Simulation summary

Task: estimate the WC result for ordered Sn0.25Ge0.5Si0.25O2 in Cmmm, #65 (-1.5% [100] uniaxial strain).
Answer: calculated band gap 1.85 eV

Q: What does GW (G0W0@PBE) give for CaCdZn2O4 in Amm2, #38?
A: The calculated band gap is 1.77 eV.

Q: What does GGA-PBEsol give for AlP in F-43m, #216 (at the lattice parameters of AlAs)?
A: The calculated band gap is 1.65 eV.
Measurements on unstrained AlP (zincblende, F-43m) find a band gap of 2.42 eV (300 K, indirect).

Q: What does HSEsol give for LuInSi2O7 in C2, #5?
A: The calculated band gap is 5.04 eV.

Q: What does LAK give for Ti3HfCN3 in R3m, #160?
A: The calculated band gap is 0.00 eV.

Q: What does GGA-PBE give for W2Hf2S7Se in Pm (on the lattice of W2Mo2S7Se)?
A: The calculated band gap is 0.00 eV.

Q: What does DFT-LDA give for SnSb2O6 in R3 (+1% uniaxial strain along [11-20])?
A: The calculated band gap is 1.25 eV.

Q: What does GGA-PBE give for zinc-blende GaAs in F-43m (-1.5% biaxial strain in the (110) plane)?
A: The calculated band gap is 0.25 eV.
Measurements on unstrained GaAs (cubic, F-43m) find a band gap of 1.42 eV (direct).

Task: estimate the BLYP+D3 result for ordered Ga0.75Al0.25As0.25Sb0.75 in R3m, #160.
Answer: calculated band gap 0.20 eV

Task: estimate the HSE06@PBE result for GeSi2N4 in Cc, #9 (+1% strain along [010], no Poisson relaxation).
Answer: calculated band gap 4.56 eV

Q: What does GGA-PBEsol give for ordered Sn0.25Si0.75 in P-4m2, #115 (shear strain of +1.2% between the [001] and [100] directions) (remark: doubtful: the gap is so narrow that the bands may be crossed or inverted)?
A: The calculated band gap is 0.09 eV.

Task: estimate the GGA-PBE result for PbPdCo2O4 in P2/m.
Answer: calculated band gap 0.00 eV

Task: estimate the PBE0 result for wurtzite HgS.
Answer: calculated band gap 1.09 eV
As measured, HgS (trigonal) has a band gap of 2.0 eV (approximate value).

Task: estimate the GGA-PBE result for Mg4As2S in P3m1, #156.
Answer: calculated band gap 0.00 eV

Q: What does revPBE give for NdRh3C in Pm-3m (remark: 4f levels left out)?
A: The calculated band gap is 0.00 eV.

Task: estimate the r²SCAN result for GaB2N2As in P3m1, #156.
Answer: calculated band gap 0.00 eV

Q: What does PBE+D3 give for ordered Sn0.25Si0.75O2 in C2, #5?
A: The calculated band gap is 3.59 eV.

Q: What does B3LYP+D3(BJ)-ATM give for ordered Hf0.5Ti0.5O2 in C2/m, #12 ((001) in-plane biaxial strain of +1.5%)?
A: The calculated band gap is 5.23 eV.
In the lab, Hf0.5Ti0.5O2 (orthorhombic, Pbcn) shows an optical gap of 3.42 eV (nanostructure, nanocrystalline sputtered film, allowed indirect transition, optical transmission).

Q: What does DFT-LDA give for CdGe2SiTe5 in P3m1, #156 ((0001) in-plane biaxial strain of -2.4%)?
A: The calculated band gap is 0.00 eV.

Q: What does DFT-LDA give for Pb8C7Ge in P3m1, #156 (under 2 GPa)?
A: The calculated band gap is 0.00 eV.

Task: estimate the HSE result for ordered Hg0.5Zn0.5S0.875Se0.125 in P3m1, #156.
Answer: calculated band gap 1.05 eV

Task: estimate the PBE0 result for wurtzite ZnSe in P63mc.
Answer: calculated band gap 2.97 eV
Experiment gives it a band gap of 2.8 eV (wurtzite).

Task: estimate the GGA-PBE result for ordered Sn0.25Ge0.25Si0.5O2 in Immm, #71.
Answer: calculated band gap 2.51 eV

Q: What does HSE06@PBE give for GeSiN2O in Cc, #9 (-1% [010] uniaxial strain)?
A: The calculated band gap is 5.40 eV.